NaCoNp2S4 (space group Cmcm) was studied in DFT-r2SCAN, where its theoretical least direct gap equals 0.06 eV. Within r2SCAN+rVV10, triclinic C₇H₇BBr₂O₄ (space group #2) is found to have a nearest neighbours (H–O) of 0.98 Å, a nearest neighbours (C–H) of 1.08 Å, a nearest neighbours (C–O) of 1.23 Å, a nearest neighbours (B–O) of 1.36 Å, a nearest neighbours (C–C) of 1.38 Å and a nearest neighbours (C–Br) of 1.89 Å. Within DFT-r2SCAN, monoclinic BaCeMoN₄ (space group #11) is found to have a hole mass (along b) of 1.0 m_e and a hole mass (at 3° from a) of 4.4 m_e. Within DFT-r2SCAN, orthorhombic CaPd₂Sb (space group #62) is found to have a volume of 21.1 Å³/atom. La3Mg2Au3In (space group Amm2) was studied in DFT-r2SCAN, where its quadrupole coupling size (In) equals 117 MHz and its highest NQR line (In) equals 19.5 MHz. Within DFT-r2SCAN, tetragonal P₂ScTi₂Zr (space group #107) is found to have a bulk modulus of 140 GPa. trigonal Ag₅MgO₆Sb (space group #163) was studied in DFT-r2SCAN, where its formation energy equals -1.03 eV/atom. tetragonal MnTa₂ (space group #139) was studied in DFT-r2SCAN, where its bulk modulus equals 236 GPa. monoclinic HfMg₃N₆Ti₂ (space group #12) was studied in DFT-r2SCAN, where its bulk over shear modulus equals 1.32, its longitudinal sound speed equals 8.49 km/s, its transverse sound speed equals 5.22 km/s, its mean sound speed equals 5.76 km/s, its Debye temperature equals 789 K and its minimum lattice thermal conductivity equals 2.2 W/(m K). Within DFT-r2SCAN, tetragonal Mg₃Zn₄Zr (space group #123) is found to have a reflectance (450 nm) of 57 %, a reflectance (550 nm) of 56 %, a reflectance (633 nm) of 60 % and a reflectance (650 nm) of 60 %. Within DFT-r2SCAN, monoclinic Ag₂BaMg₃ (space group #12) is found to have a formation energy of -0.17 eV/atom. monoclinic AuSr₂Zn (space group #11) was studied in DFT-r2SCAN, where its absorption of a small sphere in water (400 to 700 nm) equals 43 μm²/μm³ and its absorption of a small sphere in water (700 to 1350 nm) equals 5.5 μm²/μm³.